- Fe$_7$InN$_2$ (Fm$\bar{3}$m), substitutional oxygen on the nitrogen site (ON), 1 of 8 replaced: DFT-HSE06 total spin moment per cell 73.43 μ_B, maximum local spin moment 3.165 μ_B